Simulation summary

trigonal RbTlBiBr6 in P312 by r2SCAN+rVV10 => energy above the convex hull 86 meV atom⁻¹, atomisation energy per atom 2.61 eV/atom, D_calc 4.65 g/cm3, formation enthalpy with spin-orbit coupling -0.932 eV/atom